First-principles data

isolated neutral Li–Ba atom pair, lowest electronic state found, unrestricted calculation
functional: scalar-relativistic r2SCAN
total spin squared ⟨S²⟩ at an interatomic distance of 0.1 Å: 3.80
total spin squared ⟨S²⟩ at an interatomic distance of 0.125 Å: 3.75
total spin squared ⟨S²⟩ at an interatomic distance of 0.15 Å: 3.75
total spin squared ⟨S²⟩ at an interatomic distance of 0.2 Å: 3.75
total spin squared ⟨S²⟩ at an interatomic distance of 0.25 Å: 3.75
total spin squared ⟨S²⟩ at an interatomic distance of 0.3 Å: 3.75